Simulation summary

[r²SCAN] B5N2P2As in Cm, No. 8: electron effective mass m* = 0.34 m0
[LDA] YInSe2 in R-3m: electron effective mass m* = 0.59 m0
[MS1] In2Al2PSb3 in Pmm2, No. 25 (remark: doubtful): electron effective mass m* = 0.15 m0
[GGA-PBEsol] Na2HOCl in P21/m: electron effective mass m* = 0.42 m0
[GGA-PBEsol] MgHg2Cd2S5 in Imm2, No. 44: electron effective mass m* = 0.09 m0
[MS1] Li2BaCaSb2 in P-3m1, No. 164: electron effective mass m* = 0.40 m0
[GGA-PBEsol] NaInTe2 in P-4m2, No. 115: electron effective mass m* = 0.13 m0
[r2SCAN+D3(BJ)] ZrTiSe3S3 in Pm (remark: doubtful): electron effective mass m* = 0.87 m0